Compound	Space group	Case	Theory	Result
Sr3SnS4	I4/mmm	(101) surface, ending in half a plane of SnS over SrS	r²SCAN+rVV10	outward relaxation of surface Sn atoms relative to the slab center -0.17 Å; outward relaxation of surface S atoms relative to the slab center -0.04 Å
lacunar spinel AlV₄S₈(1 1 0)	F4̄3m, cubic	S termination above S and V	r2SCAN	outward relaxation of surface S atoms relative to the slab center 0.10 Å
Rh₃P₂(1 0 0)	P4̄m2, tetragonal	a half layer of RhP termination above Rh₂P	r2SCAN	outward relaxation of surface Rh atoms relative to the slab center -0.21 Å; outward relaxation of surface P atoms relative to the slab center -0.21 Å
B2 ZrPd(1 1 1)	-	a half layer of Zr termination above Pd	r2SCAN	outward relaxation of surface Zr atoms relative to the slab center -0.21 Å
ScSn₂(1 0 3)	I4₁/amd, tetragonal	Sn termination above Sn, Sn and Sc	r2SCAN	outward relaxation of surface Sn atoms relative to the slab center -0.28 Å
Ba₂RuO₂Se₂(1 1 1)	C2/m, monoclinic	O termination above Se	r2SCAN	outward relaxation of surface O atoms relative to the slab center -0.06 Å
SbSiTe₃(0001)	R3̄, rhombohedral	3 Te termination above Si	r²SCAN+rVV10	outward relaxation of surface Te atoms relative to the slab center 0.01 Å
SrVO₃(0 0 1)	P2₁/m, monoclinic	O termination above Sr	r²SCAN+U	outward relaxation of surface O atoms relative to the slab center -0.10 Å
Ca6Cu2Sn7	C2/m	(100) surface, ending in Ca over Sn	r2SCAN	outward relaxation of surface Ca atoms relative to the slab center -0.41 Å
CaLaMg(0 0 1)	P4/nmm, tetragonal	Ca termination above Mg	r2SCAN	outward relaxation of surface Ca atoms relative to the slab center 0.07 Å
Ba2SnTe2S2	P21/m	(10-1) surface, ending in Ba over Te	r²SCAN+rVV10	outward relaxation of surface Ba atoms relative to the slab center -0.25 Å
B	Pnnm	(010) surface, ending in B (out of 3 B) over 2 B (out of 3 B), 2 B, 2 B, 2 B, 2 B, 3 B, 3 B and 2 B	r2SCAN	outward relaxation of surface B atoms relative to the slab center -0.14 Å
MgAu₂Ga(0001)	P6₃/mmc, hexagonal	a half layer of Mg termination above Au	r2SCAN	outward relaxation of surface Mg atoms relative to the slab center -0.27 Å
Ba₂Re₆S₁₁(011̄2)	R3̄c, rhombohedral	a half layer of S termination above BaS	r2SCAN	outward relaxation of surface S atoms relative to the slab center 0.01 Å
Cs₃SbS₄·H₂O(0 0 1)	P2₁/c, monoclinic	Cs termination above S	r²SCAN+rVV10	outward relaxation of surface Cs atoms relative to the slab center -0.28 Å
Cs2ZnCl4	Pnma	(010) surface, ending in half a plane of Cl over Cs2ZnCl2 and 2 Cl	r²SCAN+rVV10	outward relaxation of surface Cl atoms relative to the slab center -0.12 Å